First-principles data

the reaction Si(CH3)(N(C(CH3)(NCH3))(CH3))* → Me-amd* + SiCH3* on Ru(0001) (Me-amd: N,N'-dimethylacetamidinate) was studied in harmonic transition-state theory on rev-vdW-DF2 (remark: this method missed its lab check on barriers), where its log10(k<sub>f</sub>/s⁻¹) at 200 °C equals 10.2, its log10(k<sub>f</sub>/s⁻¹) at 300 °C equals 10.8, its log10(k<sub>f</sub>/s⁻¹) at 400 °C equals 11.2 and its log10 k<sub>b</sub> (s⁻¹ per site, unit coverages) at 300 °C equals 7.2.
Within harmonic transition-state theory on rev-vdW-DF2, the reaction MoO(CH3)Cl2* → Mo(CH3)Cl2* + O* on Mo(110) (remark: this method missed its lab check on barriers; a bond is so stretched that an adsorbate may be little more than its pieces; an earlier saddle may be higher; further bonds break past the saddle) is found to have a log10(k<sub>f</sub>/s⁻¹) at 200 °C of 11.8, a log10(k<sub>f</sub>/s⁻¹) at 300 °C of 12.0 and a log10(k<sub>f</sub>/s⁻¹) at 400 °C of 12.2.